Computed values

Formula	Symmetry	Theory	Wavelength of the reflectance dip [nm]	Reflectance R(λ_dip) [%]
HoNi₂Ge₂	I4/mmm, No. 139	DFT-r2SCAN	570	36